crystal & symmetry & case & functional & remark & result & measured \\
\hline
Ba$_{2}$LaIn$_{4}$B$_{4}$N$_{4}$ & P$\bar{6}$m2, No. 187 & - & PBEsol & - & net magnetic moment μ 0.00 Bohr magnetons per atom & - \\
Cs$_{2}$BaSn$_{2}$O$_{6}$ & I4/mmm, No. 139 & - & r²SCAN & - & average volume per atom 19.0 Å^3/atom & - \\
PdTe2 & Pa-3 & (100) surface, slab: large & r²SCAN & - & E$_{ads}$(H) from r2SCAN 0.40 eV; CO adsorption energy (r2SCAN) -0.26 eV; r²SCAN adsorption energy difference ΔE_H − ΔE_CO 0.66 eV & - \\
MgCrO$_{4}$ & C2/m, No. 12 & - & r2SCAN+rVV10 & - & E$_{f}$ -2.29 eV per atom & MgCrO4 (phase not stated): formation enthalpy -318.3 kcal/mol \\
Lu2Cr3O12 & Fddd & interstitial Ag & r²SCAN & - & partial atomic volume of a single added Ag atom 3.3 Å³; change in total magnetization of the cell upon insertion of one Ag atom 0.86 μ_B & - \\
K$_{6}$MgI$_{8}$ & Fm$\bar{3}$m, No. 225 & - & r2SCAN+rVV10 & - & bulk elastic modulus 13 GPa & - \\
La$_{4}$Ni$_{3}$Ir & Imm2, No. 44 & - & r²SCAN & - & elongation of the Wulff shape 1.04; particle flatness (Wulff model) 1.34; largest {hkl} Wulff area fraction 40 %; ⟨γ⟩_Wulff 0.85 J/m^2; formation energy at a particle size of 5 nm -0.243 eV per atom; Wadell sphericity of the Wulff polyhedron 0.90 & - \\
(201) Lu$_{2}$Pd$_{2}$In surface & P4/mbm, No. 127 & - & RPBE & - & ΔE_C (RPBE) 2.90 eV; CH$_{3}$ adsorption energy (RPBE) 0.62 eV; difference in adsorption energy (C minus CH$_{3}$) calculated with the RPBE functional 2.28 eV & - \\
Ge7As5 & C2/m & - & HSE06 with spin-orbit coupling & - & HSE06+SOC band gap 1.70 eV; spin splitting at the top of the valence band with the HSE06 hybrid functional 0.000 meV; linear spin-splitting coefficient at the valence band maximum (HSE06) 0.00 eV Å; Rashba contribution to the spin texture at the valence band edge (HSE06) 0.00 %; CBM spin splitting (HSE06) 0.000 meV; linear spin-splitting coefficient at the conduction band minimum (HSE06) 0.00 eV Å & - \\
2H-VSe$_{2}$ & P6$_{3}$/mmc, No. 194 & - & optB86b-vdW & - & density 5.75 g/cm³; formation energy with respect to competing phases -52 meV atom⁻¹; electronic DOS g(E$_{F}$) 0.32 per eV per atom & - \\
Cd4TeSeS2 & I-42m & - & HSE06 & - & calculated bandgap energy 1.59 eV & - \\
MgSnAs$_{2}$ & Pna2$_{1}$, No. 33 & - & r2SCAN+rVV10 & - & ⟨γ⟩_Wulff 0.75 J/m^2; largest {hkl} Wulff area fraction 27 %; particle flatness (Wulff model) 1.07 & - \\
La$_{2}$MgO$_{4}$ & Cmce, No. 64 & - & r²SCAN & - & G 78 GPa; modulus of elasticity in tension 195 GPa & - \\
Hf$_{2}$Ni$_{2}$SnGe & P$\bar{4}$m2, No. 115 & - & r2SCAN+rVV10 & - & bulk elastic modulus 150 GPa & - \\
Ba$_{2}$PdTiO$_{6}$ & Fm$\bar{3}$m, No. 225 & neutral point defect V$_{\mathrm{O}}$, O-rich & r2SCAN+rVV10 & - & E$_{form}$ 1.88 eV & - \\
tetragonal Al2Ga2TcRe3Si4 & P4mm & - & r²SCAN & - & E$_{f}$ -0.47 eV per atom & - \\
W$_{2}$Be$_{3}$Si & P6$_{3}$/mmc, No. 194 & point defect H$_{\mathrm{i}}$ & r²SCAN & - & binding energy for single-H insertion -1.35 eV; partial atomic volume of a single added H atom 2.7 Å³; change in total magnetization of the cell upon insertion of one H atom 0.00 μ_B & - \\
Mo$_{4}$RuOsSi$_{2}$ & P4mm, No. 99 & - & PBEsol & - & E$_{f}$ -0.13 eV per atom & - \\
Zr$_{4}$O$_{2}$N$_{3}$ & P6$_{3}$/mmc, No. 194 & - & r²SCAN & - & E$_{f}$ -2.35 eV per atom & - \\
TiAl$_{2}$ & Immm, No. 71 & - & r²SCAN & - & density 3.50 g/cm³; formation energy with respect to competing phases 270 meV atom⁻¹; cohesion energy 4.16 eV per atom; electronic DOS g(E$_{F}$) 0.83 per eV per atom & TiAl2 (I41/amd): density 3.512 g/cm³ (X-ray density) \\
LuY2AlO6 & P21/c & - & an estimate of Ce³⁺'s light (r2SCAN+U ΔSCF and a learned potential's force constants) & - & predicted Stokes shift ΔS of the Ce³⁺ activator 0.54 eV; predicted full width at half maximum of each of the two Ce³⁺ emission sub-bands at room temperature 296 meV & - \\
CaMoO3 & Pnma & - & r²SCAN & - & net magnetic moment μ 0.00 Bohr magnetons per atom & - \\
(0001) Ti$_{4}$Mn$_{2}$CoSn surface & R$\bar{3}$m, No. 166 & - & r²SCAN & - & work function φ 4.35 eV & - \\
CuBe3AlO5 & R3m & - & PBEsol & - & E$_{f}$ -2.53 eV per atom & - \\
Sc5GaS4 & I4/m & (001) surface & r²SCAN & - & r2SCAN molecular adsorption energy of NH$_{3}$ -0.95 eV & - \\
NaRuO$_{4}$ & I4$_{1}$/a, No. 88 & - & HSE06 & - & maximum local magnetic moment 0.38 μ_B; μ$_{0M}$ 0.00 T; energy of the lowest non-ferromagnetic order relative to the ferromagnetic state -14 meV per magnetic atom & - \\
FeAu2Al2 & I4/mmm & - & r²SCAN & - & average volume per atom 14.6 Å^3/atom & - \\
SnGe25Si14 & P-4 & (311) surface & r²SCAN & may be polar & surface formation energy 1.31 J/m^2 & - \\
cubic HgTe & - & face: (1 0 0) & LDA & - & ⟨γ⟩_Wulff 0.27 J/m^2; largest {hkl} Wulff area fraction 74 %; particle flatness (Wulff model) 1; elongation of the Wulff shape 1; Wadell sphericity of the Wulff polyhedron 0.94; formation energy at a particle size of 5 nm -0.058 eV per atom & - \\
LaCo$_{2}$Al$_{2}$ & P4/nmm, No. 129 & - & r²SCAN & - & E$_{f}$ -0.35 eV per atom & - \\
Re$_{25}$Co$_{3}$B$_{12}$ & Pm, No. 6 & isolated Cu impurity & r²SCAN & - & solution enthalpy ΔH$_{sol}$ of copper 0.28 eV; Cu dissolution enthalpy under solute-saturated conditions 0.28 eV; change in crystal volume on incorporating a single copper impurity -3.1 Å³; solution enthalpy difference (at saturation minus from the element) 0.00 eV & - \\
ScV7O19 & R-3 & - & r²SCAN & - & net magnetic moment μ 0.00 Bohr magnetons per atom & - \\